Calculated properties

gas-phase dissociation GeMe3(OtBu) → GeMe2(OtBu) + CH3 / B2GP-PLYP-D3(BJ)//ωB97X-D3(BJ) (remark: not checked against measurements) / BDE(0 K): 3.33 eV
gas-phase AsFCl fragmenting into AsCl and atomic fluorine / r²SCAN-D4//ωB97X-D3(BJ) (remark: not checked against measurements) / BDE(0 K): 4.40 eV
gas-phase dissociation F2 → F + F, parent molecule: fluorine / PBE0-D3(BJ)//ωB97X-D3(BJ) (remark: not checked against measurements) / BDE(0 K): 1.44 eV
gas-phase dissociation Et2S → CH3CH2SCH2CH2 + H, parent molecule: diethyl sulfide / PBE0-D3(BJ)//ωB97X-D3(BJ) (remark: not checked against measurements) / BDE(0 K): 4.09 eV
gas-phase dissociation GaCl2(Me-amd) → GaCl2 + Me-amd, Me-amd: N,N'-dimethylacetamidinato / B2GP-PLYP-D3(BJ)//ωB97X-D3(BJ) (remark: not checked against measurements) / BDE(0 K): 4.34 eV
gas-phase TeBr₂ fragmenting into TeBr and atomic bromine / CCSD(T)//ωB97X-D3(BJ) (remark: not checked against measurements) / BDE(0 K): 1.99 eV
cleavage of the Hf(NH₂)₂–NH₂ bond in gas-phase Hf(NH₂)₃ / ωB97M-V//ωB97X-D3(BJ) (remark: not checked against measurements; the spin-orbit correction may lower a closed shell slightly too much) / BDE(0 K): 4.25 eV
gas-phase dissociation TiCl3(NHtBu) → TiCl3 + NHtBu / B2GP-PLYP-D3(BJ)//ωB97X-D3(BJ) (remark: not checked against measurements) / BDE(0 K): 3.61 eV
gas-phase dissociation Cu(acac)(NCMe) → Cu(acac) + MeCN, NCMe: acetonitrile, acac: acetylacetonato / ωB97M-V//ωB97X-D3(BJ) (remark: not checked against measurements) / BDE(0 K): 1.10 eV
the gas-phase dissociation MoO(NH2)2 → MoO(NH2) + NH2 / CCSD(T)//ωB97X-D3(BJ) (remark: not checked against measurements; some of this molecule's thresholds have a large triples correction; a ground state's spin is unsure) / BDE(0 K): 3.73 eV
the gas-phase dissociation TiCl3(NSi2H6) → TiCl2(NSi2H6) + Cl / B2GP-PLYP-D3(BJ)//ωB97X-D3(BJ) (remark: not checked against measurements) / BDE(0 K): 4.25 eV
gas-phase ReO₃Cl fragmenting into ReO₂Cl and atomic oxygen / PBE0-D3(BJ)//ωB97X-D3(BJ) (remark: not checked against measurements) / BDE(0 K): 5.94 eV
gas-phase dissociation BMe(PH3) → B(PH3) + CH3 / CCSD(T)//ωB97X-D3(BJ) (remark: not checked against measurements; a ground state's spin is unsure) / BDE(0 K): 3.52 eV
gas-phase dissociation InMe2(NMe3) → InMe2 + NMe3 / ωB97M-V//ωB97X-D3(BJ) (remark: not checked against measurements) / BDE(0 K): 0.68 eV
gas-phase SbCl₃(NH₃) fragmenting into SbCl₂(NH₃) and atomic chlorine / B2GP-PLYP-D3(BJ)//ωB97X-D3(BJ) (remark: not checked against measurements) / BDE(0 K): 3.42 eV
the gas-phase dissociation TiEtCl2 → TiCl2 + C2H5 / r²SCAN-D4//ωB97X-D3(BJ) (remark: not checked against measurements) / BDE(0 K): 2.38 eV